crystal  symmetry  method  result
VNi12Cu3  P4/mmm  DFT-r2SCAN  3d orbital population per V atom (occupied states) 3.9; E_F-referenced center of mass of the occupied V 3d partial DOS -2.79 eV; 3d orbital population per Ni atom (occupied states) 8.8; E_F-referenced center of mass of the occupied Ni 3d partial DOS -2.05 eV; 3d orbital population per Cu atom (occupied states) 9.7; E_F-referenced center of mass of the occupied Cu 3d partial DOS -3.00 eV
BaTeSe3  P2_1/m  r2SCAN+rVV10  5p orbital population per Ba atom (occupied states) 6.0; band center ε_5p − E_VBM of occupied Ba states -12.56 eV; 5s orbital population per Te atom (occupied states) 1.8; band center ε_5s − E_VBM of occupied Te states -12.05 eV; 5p orbital population per Te atom (occupied states) 3.4; 4p orbital population per Se atom (occupied states) 4.8
CdFeNpO6  P42nm  r2SCAN+U  5f orbital population per Np atom (occupied states) 3.5; band center ε_5f − E_VBM of occupied Np states -2.30 eV; 2p orbital population per O atom (occupied states) 4.7; band center ε_2p − E_VBM of occupied O states -2.52 eV
PtCu2Au3  C2/m  DFT-r2SCAN  5d orbital population per Pt atom (occupied states) 9.2; E_F-referenced center of mass of the occupied Pt 5d partial DOS -2.93 eV; 3d orbital population per Cu atom (occupied states) 9.8; E_F-referenced center of mass of the occupied Cu 3d partial DOS -2.44 eV; 5d orbital population per Au atom (occupied states) 9.7; E_F-referenced center of mass of the occupied Au 5d partial DOS -4.45 eV
Ag2AuF3  C2/m  DFT-r2SCAN  4d orbital population per Ag atom (occupied states) 9.7; E_F-referenced center of mass of the occupied Ag 4d partial DOS -2.34 eV; 5d orbital population per Au atom (occupied states) 9.7; E_F-referenced center of mass of the occupied Au 5d partial DOS -2.68 eV; 2p orbital population per F atom (occupied states) 5.7; E_F-referenced center of mass of the occupied F 2p partial DOS -3.84 eV
LiGd2OsO6  P21/c  DFT-r2SCAN  5d orbital population per Gd atom (occupied states) 1.2; band center ε_5d − E_VBM of occupied Gd states -4.07 eV; 4f orbital population per Gd atom (occupied states) 7.1; band center ε_4f − E_VBM of occupied Gd states -3.63 eV; 5d orbital population per Os atom (occupied states) 5.3; band center ε_5d − E_VBM of occupied Os states -4.44 eV
NaMgAlH6  P4_2nm  DFT-r2SCAN  3p orbital population per Al atom (occupied states) 2.0; band center ε_3p − E_VBM of occupied Al states -2.89 eV; 1s orbital population per H atom (occupied states) 1.4; band center ε_1s − E_VBM of occupied H states -2.15 eV
Y4MgCu3  Pmmm  DFT-r2SCAN  4d orbital population per Y atom (occupied states) 2.3; E_F-referenced center of mass of the occupied Y 4d partial DOS -1.74 eV; 3d orbital population per Cu atom (occupied states) 9.7; E_F-referenced center of mass of the occupied Cu 3d partial DOS -3.06 eV
Fe5Pt6Cu  Cmmm  DFT-r2SCAN  3d orbital population per Fe atom (occupied states) 6.5; E_F-referenced center of mass of the occupied Fe 3d partial DOS -3.59 eV; 5d orbital population per Pt atom (occupied states) 9.1; E_F-referenced center of mass of the occupied Pt 5d partial DOS -3.82 eV; 3d orbital population per Cu atom (occupied states) 9.7; E_F-referenced center of mass of the occupied Cu 3d partial DOS -2.77 eV
CeZrTaN3  P2_1/m  DFT-r2SCAN  5d orbital population per Ce atom (occupied states) 1.8; E_F-referenced center of mass of the occupied Ce 5d partial DOS -3.99 eV; 4f orbital population per Ce atom (occupied states) 1.1; E_F-referenced center of mass of the occupied Ce 4f partial DOS -1.42 eV; 4d orbital population per Zr atom (occupied states) 2.4; E_F-referenced center of mass of the occupied Zr 4d partial DOS -3.70 eV
Ca2Ir3PtGe4  P-4m2  DFT-r2SCAN  4p orbital population per Ge atom (occupied states) 2.9; E_F-referenced center of mass of the occupied Ge 4p partial DOS -4.16 eV
NaSr3PtO6  R-3c  DFT-r2SCAN  5d orbital population per Pt atom (occupied states) 7.4; E_F-referenced center of mass of the occupied Pt 5d partial DOS -4.40 eV; 2p orbital population per O atom (occupied states) 5.1; E_F-referenced center of mass of the occupied O 2p partial DOS -2.32 eV